A two-dimensional (2D) nanosheet of 1T-NbSe2 (thickness of 4 layers) was studied in GGA-PBE, where its electronic density of states near the Fermi level (within about 0.2 eV) equals 0.559 states/eV per atom. Within r²SCAN, monoclinic MgSnO2 (space group Pm) is found to have a computed maximum gap around the Fermi energy of 1.787 eV and a computed HOMO-LUMO gap of 1.787 eV.